Crystal & System & Theory & Remark & Result \\
\hline
amorphous In-Ga-Zn-O (In:Ga:Zn = 4:2:3) & O atom (neighbours Ga at 1.90 Å (which has 4 O), Zn at 1.96 Å (4 O), In at 2.13 Å (5 O), Zn at 2.14 Å (4 O); 2.1 Å from the defect) at an O vacancy (charge +2; the missing O was bonded to 1 Ga and 2 Zn; nearest metals Zn at 2.0 Å, Ga at 2.1 Å, Zn at 2.3 Å, In at 3.5 Å and Ga at 3.6 Å), spectrum broadened by 1 eV, photon energies calibrated using the experimental ZnO peak & LAK with a full core hole on r²SCAN geometries & such values missed their lab check; a learned potential made the glass & oxygen K-edge photoabsorption onset (defined by σ reaching 0.25 Mb) 532.17 eV; intensity-weighted mean energy of the O K-edge absorption (528–548 eV) 538.56 eV; O K-edge XAS peak position (1st of 3 peaks) 534.4 eV; O K-edge absorption peak energy (2nd of 3 peaks) 538.7 eV; energy of the 3rd of 3 absorption maxima at the oxygen K edge 541.0 eV \\
a-InGaZnO4 (low density, 5.53 g/cc) & O atom (of a hydroxyl; neighbours In at 2.06 Å (which has 5 O), In at 2.10 Å (6 O); H at 0.988 Å; 0.99 Å from the defect) at interstitial H (charge +1; as a hydroxyl; nearest metals In at 2.6 Å, In at 2.6 Å, Ga at 2.8 Å, Zn at 3.1 Å and In at 3.1 Å), spectrum broadened by 1 eV, photon energies calibrated using the experimental ZnO peak & LAK with a full core hole on r²SCAN geometries & such values missed their lab check; a learned potential made the glass; includes a lasting rearrangement of the glass & oxygen K-edge photoabsorption onset (defined by σ reaching 0.25 Mb) 533.01 eV; intensity-weighted mean energy of the O K-edge absorption (528–548 eV) 539.41 eV; O K-edge XAS peak position (1st of 5 peaks) 535.2 eV; O K-edge absorption peak energy (2nd of 5 peaks) 537.3 eV; energy of the 3rd of 5 absorption maxima at the oxygen K edge 539.3 eV; position of the 4th of 5 absorption peaks at the O K edge 543.6 eV \\
indium zinc oxide (amorphous, 1 In per 5 Zn) & O atom (neighbours Zn at 2.07 Å (which has 4 O), In at 2.11 Å (4 O), In at 2.12 Å (4 O), Zn at 2.23 Å (4 O); 2.32 Å from the defect) at an O vacancy (charge +2; the missing O was bonded to 3 In and 1 Zn; nearest metals In at 2.3 Å, In at 2.4 Å, In at 2.7 Å, Zn at 2.8 Å and Zn at 3.2 Å), spectrum broadened by 1 eV, photon energies calibrated using the experimental ZnO peak & r²SCAN with a full core hole & such values missed their lab check; a learned potential made the glass & oxygen K-edge photoabsorption onset (defined by σ reaching 0.25 Mb) 531.24 eV; intensity-weighted mean energy of the O K-edge absorption (528–548 eV) 538.11 eV; O K-edge XAS peak position (1st of 4 peaks) 534.1 eV; O K-edge absorption peak energy (2nd of 4 peaks) 535.9 eV; energy of the 3rd of 4 absorption maxima at the oxygen K edge 544.7 eV; position of the 4th of 4 absorption peaks at the O K edge 546.8 eV \\
amorphous Ga-Zn oxide (Ga:Zn = 1:5) & O atom (neighbours Ga at 1.87 Å (which has 4 O), Zn at 1.99 Å (4 O), Zn at 2.05 Å (5 O), Zn at 2.06 Å (4 O)), defect-free, quenched sample 5, 1 eV broadening, energy scale calibrated to ZnO's measured peak & r²SCAN with a full core hole & such values missed their lab check; a learned potential made the glass & oxygen K-edge photoabsorption onset (defined by σ reaching 0.25 Mb) 532.46 eV; intensity-weighted mean energy of the O K-edge absorption (528–548 eV) 538.63 eV; O K-edge XAS peak position (1st of 3 peaks) 534.4 eV; O K-edge absorption peak energy (2nd of 3 peaks) 536.1 eV; energy of the 3rd of 3 absorption maxima at the oxygen K edge 543.8 eV \\